First-principles data

Calculations on MgHfO3 (R-3) with r²SCAN yield a volume per atom of 11 A^3/atom.